First-principles data

O vacancy capturing one H in amorphous In-Y-O (In:Y = 5:1), site-averaged, Fermi level at the conduction band minimum (n-type limit), ½O2 and ½H2 references; HSE06 (relaxed in HSE06) (remark: a learned potential made the glass; not checked against measurements); formation energy (charge +1): 3.24 eV
interstitial Si near the interface of SiO2 on Si(001) (model 3), 2.3 Å into the amorphous SiO2 from interface 1, bonded to 2 O + 2 Si at charge +2, bonded to 3 Si at charge -2, Fermi level at the VBM of Si, against Si; HSE06 (remark: one site in one model; includes a wider rearrangement of the stack; the defect moves or rebonds away from this site; not converged with the cell's size; not checked against measurements); formation energy (charge 0): 0.25 eV
O interstitial near the amorphous HfO2/amorphous Al2O3 interface, site 3.1 Å deep on the a-HfO2 side of interface 1, coordination 2 Hf + 1 O for q = +2, 3 Hf for q = -2, EF at the a-HfO2 VBM, chemical potential from molecular O2; HSE06 (remark: one site in one model; not checked against measurements); formation energy (charge +1): 0.15 eV
CH2C(CH)O* on Al/Cu-terminated η2-CuAl(001), Miller indices in the b < c < a setting; RPBE//rev-vdW-DF2 (remark: the same calculation in rev-vdW-DF2 missed its lab check); formation energy (against CH4(g), H2O(g) and H2(g)): 3.44 eV
CH2CHCHC_ads on rhodium (100); r²SCAN+rVV10//rev-vdW-DF2 (remark: the same calculation in rev-vdW-DF2 missed its lab check); formation energy (against CH4(g) and H2(g)): 3.27 eV
carbon on the silicon site near the SiO2/Si3N4 interface, 1.8 Å into the amorphous SiO2 from interface 2, at a site bonded to 1 N + 3 O, Fermi level at the VBM of amorphous Si3N4, against graphite and Si; HISS (remark: one site in one model; includes a wider rearrangement of the stack; its depth differs with its charge; not checked against measurements); formation energy (charge -1): 10.39 eV; formation energy (charge -2): 13.91 eV
fluorine substituting for oxygen in amorphous indium gallium zinc oxide (In:Ga:Zn = 1:4:1), O site with initial bond lengths O–Ga 1.82, 2.03, 2.18 Å and O–In 2.34 Å, Fermi level at the CBM, chemical potentials from ½F2 and ½O2; r2SCAN (remark: a learned potential made the glass; not checked against measurements; one site in one model); formation energy (charge +1): -0.38 eV; formation energy (charge -1): 0.44 eV
titanium cyclo[CCHCHCHCH] species on Si/Ti-terminated Ti5Si3(0001); RPBE//rev-vdW-DF2 (remark: the same calculation in rev-vdW-DF2 missed its lab check; the program warned about an electronic state); formation energy (against Ti(s), CH4(g) and H2(g)): 5.41 eV
SiHI2 adsorbed on the Si-terminated Mo3Si(110) surface pre-covered by 4.4 Cl nm⁻², supercell area of 1.35 nm²; rev-vdW-DF2 (remark: this method missed its lab check on clean surfaces; the layer rearranges into a higher form than its reference, and a lower one may exist); formation energy (against HI(g), SiH4(g) and H2(g)): -3.37 eV
CH3CHI adsorbed on Ir(111) precovered with 1.9 hfac per nm², 1.61 nm² cell, hfac: hexafluoroacetylacetonate; optB88-vdW//rev-vdW-DF2 (remark: the same calculation in rev-vdW-DF2 missed its lab check on clean surfaces); formation energy (against CH4(g), HI(g) and H2(g)): 0.55 eV
AlHF adsorbed on Al-terminated Ni2Al3(10-11); RPBE//rev-vdW-DF2 (remark: the same calculation in rev-vdW-DF2 missed its lab check); formation energy (against Al(s) and HF(g)): -2.00 eV
CH2CHCH2 adsorbed on Si-terminated IrSi(011) (axes b < a < c) precovered with 15.3 Si per nm², 1.57 nm² cell; optB88-vdW//rev-vdW-DF2 (remark: the same calculation in rev-vdW-DF2 missed its lab check on clean surfaces; the surface itself rearranges; an adsorbed state may be short-lived; the layer is metastable); formation energy (against CH4(g) and H2(g)): 1.72 eV; change in adsorption energy from the clean surface (positive if weaker): -0.22 eV
SiO2/4H-SiC(11-20) interface with one nearby C atom replaced by Si, 0.5 Å into the 4H-SiC from interface 1, at a site bonded to 4 Si, Fermi level at the VBM of 4H-SiC, against Si and graphite; HSE06 (remark: one site in one model; not checked against measurements); formation energy (charge +2): 2.01 eV; formation energy (charge 0): 3.71 eV
F interstitial in amorphous Ga-Zn-O (Ga:Zn = 5:1), site where it relaxes to a fluoride ion in the -1 charge state, F coordinated to Ga (1.96 Å) and Zn (2.23 Å), Fermi level at the CBM, relative to ½F2; DD-PBE0 (remark: a learned potential made the glass; not checked against measurements; one site in one model); formation energy (charge -1): -4.32 eV
H interstitial in amorphous In-W-O (In:W = 5:1), 3 sites averaged, each with 3 In about it, Fermi level at EC, relative to ½H2; HSE06 (remark: a learned potential made the glass; not checked against measurements; single trapped electrons weren't searched, and may be lower in hybrids); formation energy (charge -1, counting only the hydride at -1): 0.95 eV
interstitial Cl in amorphous InGaZnO4 (cooled at 270 K/ps), at a site where it rests at charge -1 as a chloride ion, with Cl bonded to In at 2.53 Å, In at 2.71 Å, Fermi level at the conduction band minimum, against ½Cl2; DD-PBE0 (remark: a learned potential made the glass; not checked against measurements; one site in one model); formation energy (charge -1): -2.22 eV
CH3CH(ads) on the mixed Si–Ti termination of C54-TiSi2(131) (unit cell edges a < b < c); r²SCAN+rVV10//rev-vdW-DF2 (remark: the same calculation in rev-vdW-DF2 missed its lab check); formation energy (against CH4(g) and H2(g)): 0.87 eV
CH3CH2O adsorbed on Mo(110) precovered with 1.1 PhMe per nm², 1.75 nm² cell; optB88-vdW//rev-vdW-DF2 (remark: the same calculation in rev-vdW-DF2 missed its lab check on clean surfaces); formation energy (against CH4(g), H2O(g) and H2(g)): -0.21 eV
HCO on the (0001) surface of ruthenium precovered with 5.9 CH3 species per nm², supercell area of 1.02 nm²; rev-vdW-DF2 (remark: this method missed its lab check on clean surfaces; an adsorbed state may be short-lived); formation energy (against CH4(g), H2O(g) and H2(g)): 1.20 eV; change in adsorption energy from the clean surface (positive if weaker): 0.06 eV
CHN(CH)CHCHN on Co/Si-terminated CoSi2(110); RPBE//rev-vdW-DF2 (remark: the same calculation in rev-vdW-DF2 missed its lab check); formation energy (against CH4(g), NH3(g) and H2(g)): 7.47 eV
interstitially incorporated O close to where an amorphous HfO2 film meets a single layer of MoS2, 0.4 Å into the monolayer MoS2 from interface 1, bonded to 3 Hf at charge +1, bonded to 3 Hf at charge -2, Fermi level at the VBM of monolayer MoS2, against O2 molecules; r²SCAN+rVV10 (remark: one site in one model; its depth differs with its charge; not checked against measurements); formation energy (charge -1): 1.49 eV; formation energy (charge -2): 1.91 eV
adsorbed SiHI2 on NiSi(111) (mixed Ni/Si termination, I precoverage 5.2 nm⁻²), supercell area of 1.16 nm²; optB88-vdW//rev-vdW-DF2 (remark: the same calculation in rev-vdW-DF2 missed its lab check on clean surfaces; the layer rearranges into a higher form than its reference, and a lower one may exist; an adsorbed state may be short-lived); formation energy (against HI(g), SiH4(g) and H2(g)): -1.53 eV; change in adsorption energy from the clean surface (positive if weaker): 1.27 eV
missing oxygen atom in amorphous In-Sn oxide with an In-to-Sn atomic ratio of 9:1, mean over sites, EF = E_CBM, vs. ½O2; HSE06 (remark: a learned potential made the glass; not checked against measurements; some of its traps are shallow in r2SCAN, and may ionise in a larger cell; at some sites another trap is over 1 eV lower); formation energy (charge 0): 3.59 eV
SiBr2I adsorbed on Mo/Si-terminated tetragonal MoSi2(110); rev-vdW-DF2 (remark: this method missed its lab check); formation energy (against HBr(g), SiH4(g), HI(g) and H2(g)): -4.74 eV